{"formula": "monoclinic Rb₂SrThS₄", "sg": "P2/m, No. 10", "xc": "r2SCAN+rVV10 shifted to the HSE06 gap", "energy at which direct absorption first reaches 1 per micrometre [eV]": 3.80, "calculated absorption onset relative to the band gap [eV]": 0.60, "energy at which direct absorption first reaches 10 per micrometre [eV]": 4.11, "α_direct at λ = 589 nm [per μm]": 0.00, "limiting efficiency of a 0.5-micrometre-thick solar cell based on the direct absorption spectrum [%]": 0.9}
{"formula": "monoclinic K₂NiNp₃O₁₂", "sg": "C2/m, No. 12", "xc": "r2SCAN shifted to the HSE06 gap", "energy at which direct absorption first reaches 1 per micrometre [eV]": 2.82, "calculated absorption onset relative to the band gap [eV]": 0.11, "energy at which direct absorption first reaches 10 per micrometre [eV]": 4.02, "α_direct at λ = 589 nm [per μm]": 0.00, "limiting efficiency of a 0.5-micrometre-thick solar cell based on the direct absorption spectrum [%]": 2.8}
{"formula": "rhombohedral K₃Tm₃NpS₈", "sg": "R3̄m, No. 166", "xc": "r2SCAN+rVV10 shifted to the HSE06 gap", "remark": "4f levels left out", "energy at which direct absorption first reaches 1 per micrometre [eV]": 3.19, "calculated absorption onset relative to the band gap [eV]": 0.21, "energy at which direct absorption first reaches 10 per micrometre [eV]": 4.06, "α_direct at λ = 589 nm [per μm]": 0.00, "limiting efficiency of a 0.5-micrometre-thick solar cell based on the direct absorption spectrum [%]": 1.3}
{"formula": "tetragonal Cs₂ReClF₅", "sg": "I4mm, No. 107", "xc": "r2SCAN shifted to the HSE06 gap", "energy at which direct absorption first reaches 1 per micrometre [eV]": 4.04, "calculated absorption onset relative to the band gap [eV]": 0.14, "energy at which direct absorption first reaches 10 per micrometre [eV]": 6.53, "α_direct at λ = 589 nm [per μm]": 0.00, "limiting efficiency of a 0.5-micrometre-thick solar cell based on the direct absorption spectrum [%]": 0.0}
{"formula": "orthorhombic RbCuMgTe₂", "sg": "Cmme, No. 67", "xc": "r2SCAN+rVV10 shifted to the HSE06 gap", "energy at which direct absorption first reaches 1 per micrometre [eV]": 3.25, "calculated absorption onset relative to the band gap [eV]": 0.31, "energy at which direct absorption first reaches 10 per micrometre [eV]": 3.86, "α_direct at λ = 589 nm [per μm]": 0.00, "limiting efficiency of a 0.5-micrometre-thick solar cell based on the direct absorption spectrum [%]": 2.4}
{"formula": "C16H14N2O10", "sg": "P-1", "xc": "r2SCAN+rVV10 shifted to the HSE06 gap", "energy at which direct absorption first reaches 1 per micrometre [eV]": 3.33, "calculated absorption onset relative to the band gap [eV]": 0.02, "energy at which direct absorption first reaches 10 per micrometre [eV]": 3.66, "α_direct at λ = 589 nm [per μm]": 0.00, "limiting efficiency of a 0.5-micrometre-thick solar cell based on the direct absorption spectrum [%]": 1.7}
{"formula": "monoclinic YGeS₃", "sg": "P2₁/c, No. 14", "xc": "r2SCAN shifted to the HSE06 gap", "energy at which direct absorption first reaches 1 per micrometre [eV]": 3.02, "calculated absorption onset relative to the band gap [eV]": 0.22, "energy at which direct absorption first reaches 10 per micrometre [eV]": 3.51, "α_direct at λ = 589 nm [per μm]": 0.00, "limiting efficiency of a 0.5-micrometre-thick solar cell based on the direct absorption spectrum [%]": 4.1}
{"formula": "monoclinic SrV₂O₂F₈", "sg": "C2/m, No. 12", "xc": "r2SCAN+rVV10 shifted to the HSE06 gap", "energy at which direct absorption first reaches 1 per micrometre [eV]": 5.33, "calculated absorption onset relative to the band gap [eV]": 0.07, "energy at which direct absorption first reaches 10 per micrometre [eV]": 6.32, "α_direct at λ = 589 nm [per μm]": 0.00, "limiting efficiency of a 0.5-micrometre-thick solar cell based on the direct absorption spectrum [%]": 0.0}
{"formula": "trigonal Ac(OH)S", "sg": "P3m1, No. 156", "xc": "r2SCAN shifted to the HSE06 gap", "energy at which direct absorption first reaches 1 per micrometre [eV]": 3.02, "calculated absorption onset relative to the band gap [eV]": 0.03, "energy at which direct absorption first reaches 10 per micrometre [eV]": 4.31, "α_direct at λ = 589 nm [per μm]": 0.00, "limiting efficiency of a 0.5-micrometre-thick solar cell based on the direct absorption spectrum [%]": 4.1}
{"formula": "monoclinic CoHC₅O₄", "sg": "C2/m, No. 12", "xc": "r2SCAN shifted to the HSE06 gap", "energy at which direct absorption first reaches 1 per micrometre [eV]": 2.97, "calculated absorption onset relative to the band gap [eV]": 0.05, "energy at which direct absorption first reaches 10 per micrometre [eV]": 3.51, "α_direct at λ = 589 nm [per μm]": 0.00, "limiting efficiency of a 0.5-micrometre-thick solar cell based on the direct absorption spectrum [%]": 4.8}
{"formula": "BaCm(CO3)2F", "sg": "R-3m", "xc": "r2SCAN shifted to the HSE06 gap", "energy at which direct absorption first reaches 1 per micrometre [eV]": 6.40, "calculated absorption onset relative to the band gap [eV]": 0.22, "energy at which direct absorption first reaches 10 per micrometre [eV]": 7.85, "α_direct at λ = 589 nm [per μm]": 0.00, "limiting efficiency of a 0.5-micrometre-thick solar cell based on the direct absorption spectrum [%]": 0.0}
{"formula": "tetragonal Na₃CuO₃", "sg": "P4₂/mnm, No. 136", "xc": "r2SCAN shifted to the HSE06 gap", "energy at which direct absorption first reaches 1 per micrometre [eV]": 2.78, "calculated absorption onset relative to the band gap [eV]": 0.00, "energy at which direct absorption first reaches 10 per micrometre [eV]": 2.82, "α_direct at λ = 589 nm [per μm]": 0.00, "limiting efficiency of a 0.5-micrometre-thick solar cell based on the direct absorption spectrum [%]": 7.4}
{"formula": "Mg6Se5S", "sg": "C2/m", "xc": "r2SCAN shifted to the HSE06 gap", "energy at which direct absorption first reaches 1 per micrometre [eV]": 3.78, "calculated absorption onset relative to the band gap [eV]": 1.00, "energy at which direct absorption first reaches 10 per micrometre [eV]": 4.64, "α_direct at λ = 589 nm [per μm]": 0.00, "limiting efficiency of a 0.5-micrometre-thick solar cell based on the direct absorption spectrum [%]": 0.4}
{"formula": "Fr2Sn(NH2)6", "sg": "P-3", "xc": "r2SCAN shifted to the HSE06 gap", "energy at which direct absorption first reaches 1 per micrometre [eV]": 4.15, "calculated absorption onset relative to the band gap [eV]": 0.47, "energy at which direct absorption first reaches 10 per micrometre [eV]": 5.50, "α_direct at λ = 589 nm [per μm]": 0.00, "limiting efficiency of a 0.5-micrometre-thick solar cell based on the direct absorption spectrum [%]": 0.0}
{"formula": "trigonal Sr₂CdZnO₂S₂", "sg": "P3m1, No. 156", "xc": "r2SCAN shifted to the HSE06 gap", "energy at which direct absorption first reaches 1 per micrometre [eV]": 3.24, "calculated absorption onset relative to the band gap [eV]": 0.04, "energy at which direct absorption first reaches 10 per micrometre [eV]": 4.16, "α_direct at λ = 589 nm [per μm]": 0.00, "limiting efficiency of a 0.5-micrometre-thick solar cell based on the direct absorption spectrum [%]": 2.5}
{"formula": "orthorhombic CaTi₂O₅", "sg": "Cmcm, No. 63", "xc": "r2SCAN shifted to the HSE06 gap", "energy at which direct absorption first reaches 1 per micrometre [eV]": 4.77, "calculated absorption onset relative to the band gap [eV]": 0.08, "energy at which direct absorption first reaches 10 per micrometre [eV]": 5.93, "α_direct at λ = 589 nm [per μm]": 0.00, "limiting efficiency of a 0.5-micrometre-thick solar cell based on the direct absorption spectrum [%]": 0.0}
{"formula": "monoclinic LaCoF₅", "sg": "C2/c, No. 15", "xc": "r2SCAN+U shifted to the HSE06 gap", "energy at which direct absorption first reaches 1 per micrometre [eV]": 6.23, "calculated absorption onset relative to the band gap [eV]": 1.09, "energy at which direct absorption first reaches 10 per micrometre [eV]": 7.48, "α_direct at λ = 589 nm [per μm]": 0.00, "limiting efficiency of a 0.5-micrometre-thick solar cell based on the direct absorption spectrum [%]": 0.0}
{"formula": "triclinic YTaON₂", "sg": "P1, No. 1", "xc": "r2SCAN shifted to the HSE06 gap", "energy at which direct absorption first reaches 1 per micrometre [eV]": 3.10, "calculated absorption onset relative to the band gap [eV]": 0.19, "energy at which direct absorption first reaches 10 per micrometre [eV]": 3.33, "α_direct at λ = 589 nm [per μm]": 0.00, "limiting efficiency of a 0.5-micrometre-thick solar cell based on the direct absorption spectrum [%]": 3.6}
{"formula": "triclinic C₂₀H₃₂Cl₉In₃P₄", "sg": "P1, No. 1", "xc": "r2SCAN+rVV10 shifted to the HSE06 gap", "energy at which direct absorption first reaches 1 per micrometre [eV]": 4.39, "calculated absorption onset relative to the band gap [eV]": 0.13, "energy at which direct absorption first reaches 10 per micrometre [eV]": 5.29, "α_direct at λ = 589 nm [per μm]": 0.00, "limiting efficiency of a 0.5-micrometre-thick solar cell based on the direct absorption spectrum [%]": 0.0}
{"formula": "triclinic C₄H₉CaCl₂N₃O₁₁", "sg": "P1̄, No. 2", "xc": "r2SCAN+rVV10 shifted to the HSE06 gap", "energy at which direct absorption first reaches 1 per micrometre [eV]": 4.95, "calculated absorption onset relative to the band gap [eV]": 0.02, "energy at which direct absorption first reaches 10 per micrometre [eV]": 4.95, "α_direct at λ = 589 nm [per μm]": 0.00, "limiting efficiency of a 0.5-micrometre-thick solar cell based on the direct absorption spectrum [%]": 0.0}
{"formula": "tetragonal Cs₂CaH₄", "sg": "I4/mmm, No. 139", "xc": "r2SCAN shifted to the HSE06 gap", "energy at which direct absorption first reaches 1 per micrometre [eV]": 4.10, "calculated absorption onset relative to the band gap [eV]": 0.02, "energy at which direct absorption first reaches 10 per micrometre [eV]": 4.79, "α_direct at λ = 589 nm [per μm]": 0.00, "limiting efficiency of a 0.5-micrometre-thick solar cell based on the direct absorption spectrum [%]": 0.0}
{"formula": "rhombohedral SrFe₂O(BO₃)₂", "sg": "R32, No. 155", "xc": "r2SCAN+U shifted to the HSE06 gap", "energy at which direct absorption first reaches 1 per micrometre [eV]": 4.57, "calculated absorption onset relative to the band gap [eV]": 0.01, "energy at which direct absorption first reaches 10 per micrometre [eV]": 4.72, "α_direct at λ = 589 nm [per μm]": 0.00, "limiting efficiency of a 0.5-micrometre-thick solar cell based on the direct absorption spectrum [%]": 0.0}
{"formula": "tetragonal VSe₂O₆", "sg": "P4cc, No. 103", "xc": "r2SCAN+U shifted to the HSE06 gap", "energy at which direct absorption first reaches 1 per micrometre [eV]": 4.37, "calculated absorption onset relative to the band gap [eV]": 1.00, "energy at which direct absorption first reaches 10 per micrometre [eV]": 5.17, "α_direct at λ = 589 nm [per μm]": 0.00, "limiting efficiency of a 0.5-micrometre-thick solar cell based on the direct absorption spectrum [%]": 0.5}
{"formula": "rhombohedral Ni₂FeAsO₆", "sg": "R3, No. 146", "xc": "r2SCAN+U shifted to the HSE06 gap", "energy at which direct absorption first reaches 1 per micrometre [eV]": 3.11, "calculated absorption onset relative to the band gap [eV]": 0.02, "energy at which direct absorption first reaches 10 per micrometre [eV]": 3.36, "α_direct at λ = 589 nm [per μm]": 0.00, "limiting efficiency of a 0.5-micrometre-thick solar cell based on the direct absorption spectrum [%]": 3.3}